When O-doped Al24Ga24N48 is calculated with VASP (PBEsol, Makov-Payne), the energy depth of the (+/−) defect level is -0.345 eV, the correlation energy (U) is 0.775 eV and the optical ionization energy is 0.868 eV.